| crystal | space group | system | functional | remark | result |
|---|---|---|---|---|---|
| MgPt₃O₆ | Cmmm | Sc-on-Mg substitution, 1 of 4 replaced | AM05 | doubtful | net spin moment of the cell 0.002 μB; largest spin moment on one atom 0.000 μB |
| Pd₇SnGe₂ | Fmmm | Pt-on-Pd substitution (11-fold site), 1 of 21 replaced | DFT (LDA) | - | density of states within about 0.4 eV of the Fermi level 0.336 states/eV per atom |
| CaPt₄Ga₆ | P6̄m2 | Hg-on-Ga substitution (5-fold site), 1 of 18 replaced | vdW-DF-cx | - | density of states within about 0.4 eV of the Fermi level 0.368 states/eV per atom |
| MgB₄ (magnesium tetraboride) | Pnma | (001) surface, slab thickness = 14.8 Å | DFT-r2SCAN | - | mean distance to the nearest neighbour 1.821 Å; distance between the film's outermost nuclei 13.35 Å; shortest distance between two atoms 1.624 Å |
| Sr₅InAl₈ | R3̄m | Ba-on-Sr substitution (18-fold site), 1 of 20 replaced | optB86b-vdW | - | density of states within about 0.4 eV of the Fermi level 0.472 states/eV per atom |
| Ba3CaRh2O9 | P-3m1 | Co substituting for Rh, 1 in 4 | DFT-PBEsol | - | lattice constant a 5.720 Å; lattice constant c 7.079 Å; mean distance from the doped site to its 6 nearest neighbours 1.891 Å; change in volume per atom -1.707 % |
| Ni₂Al₃ | I4/mmm | - | PBEsol+DMFT | - | largest lasting moment of a d shell in the paramagnet 0.021 μB; largest instantaneous moment of a d shell 0.928 μB; mass enhancement of the quasiparticles 1.106 |
| CoPtCu₁₂ | R3̄ | - | DFT-r2SCAN | not the ground state | energy of formation 0.00 eV/atom |
| ordered ZrSb₀.₅As₀.₂₅P₀.₂₅(112̄0) | P3̄m1 | slab thickness = 9.6 Å | SOGGA | - | calculated band gap 0.00 eV |
| Mn2Fe10CoNi | Amm2 | - | SOGGA | doubtful | density of states within about 0.4 eV of the Fermi level 1.244 states/eV per atom; spin polarisation near the Fermi level 1.59 %; largest spin moment on one atom 2.240 μB |
| YMgZn₁₁ | P1 | pair in the close arrangement | DFT-PBEsol | doubtful: the reference from which the result counts may be unsound | interaction energy of the pair (negative for attraction) 0.105 eV |
| BaAgAl₃ | I4mm | neutral Ag-on-Al antisite (5-fold site), calculated in a cell of 25 atoms | DFT-PBEsol | - | density of states within about 0.4 eV of the Fermi level 0.466 states/eV per atom |
| Mn₂CoAl | F4̄3m | Cu-on-Co substitution, 25% Cu doping | DFT-HSE06 | - | calculated gap between filled and empty levels 0.000 eV; net spin moment of the cell 34 μB; largest spin moment on one atom 3.945 μB |
| MgAg₂AsS₄ | I4̄ | Cd-on-Ag substitution (site 2 of 2), 1 of 8 replaced | WC | - | density of states within about 0.4 eV of the Fermi level 0.227 states/eV per atom |
| CuZrF6 | C2/m | - | mBEEF | - | net moment 0.12 μB/atom |
| Ni₃Fe(0001) | P6₃/mmc | slab thickness = 8.0 Å | DFT-HSE06 | doubtful: it includes the strain energy of another functional's geometry | surface energy 1.78 J/m2 |